{"formula": "(10-10)-oriented hexagonal La3CoAl3Sn2 surface", "sg": "P-62m", "case": "12.8-Å-thick slab", "xc": "MACE-MPA-0 (machine-learned potential)", "surface energy [J/m2]": 0.73}
{"formula": "(11-20)-oriented hexagonal Zr2Ga surface", "sg": "P63/mmc", "case": "9.6-Å-thick slab", "xc": "HSE12s", "remark": "doubtful: it includes the strain energy of another functional's geometry", "surface energy [J/m2]": 1.76}